Simulation summary

[r²SCAN] orthorhombic platinum scandium sulfide PtSc6S4 (Cmcm, no. 63): interband ε2 (0.5 eV) = 65, interband ε2 (0.75 eV) = 39, interband ε2 (1 eV) = 32, interband ε2 (1.25 eV) = 27, interband ε2 (1.5 eV) = 17, interband ε2 (2 eV) = 9.7
[r²SCAN] Nb2VCo3 (P63/mmc): interband ε2 (0.5 eV) = 97, interband ε2 (0.75 eV) = 65, interband ε2 (1 eV) = 57, interband ε2 (1.25 eV) = 48, interband ε2 (1.5 eV) = 41, interband ε2 (2 eV) = 34
[r²SCAN] half-Heusler HfIrBi (F-43m, no. 216): interband ε2 (0.5 eV) = 5.2, interband ε2 (0.75 eV) = 4.9, interband ε2 (1 eV) = 5.0, interband ε2 (1.25 eV) = 5.2, interband ε2 (1.5 eV) = 5.6, interband ε2 (2 eV) = 8.6
[r²SCAN] PdAu8Zn2 (C2/m): interband ε2 (0.5 eV) = 73, interband ε2 (0.75 eV) = 36, interband ε2 (1 eV) = 19, interband ε2 (1.25 eV) = 9.6, interband ε2 (1.5 eV) = 7.3, interband ε2 (2 eV) = 8.4